{"formula": "monoclinic hafnium oxide", "case": "point defect Hg_Hf, charge -1, spin 1/2, about C1 symmetry, nucleus: O with 3 Hf at 2.13 to 2.20 Å and 1 Hg at 2.36 Å, 2.66 Å from the atom with the most spin", "xc": "DFT-HSE06", "isotropic ¹⁷O hyperfine coupling a [MHz]": -19.5, "axial ¹⁷O hyperfine coupling b (A∥ = a + 2b) [MHz]": -14.8, "quadrupole coupling eQVzz/h of ¹⁷O [MHz]": -1.99, "field-gradient asymmetry η": 0.28, "net spin on the atom (in its Voronoi cell) [electrons]": 0.086, "net s spin on the atom (in its PAW sphere) [electrons]": 0.003}